DFT results

We ran r²SCAN on Ag<sub>4</sub>Zn<sub>5</sub>Al (No. 123) and found that its mean atomic volume is 15.6 Å^3/atom. When neutral As<sub>Al</sub> (site 1 of 7) in Al<sub>7</sub>P<sub>3</sub>As<sub>4</sub> (No. 160) (42-atom cell, from the pure elements) is calculated with r²SCAN, the formation enthalpy is 2.91 eV. We ran TPSS on NbRh (No. 123) and found that its density of states within about 0.4 eV of the Fermi energy is 0.851 states/eV per atom. When the (110) surface of V2Sn (I4/mmm) (4.6 Å film) is calculated with r²SCAN, the work function Φ is 4.75 eV.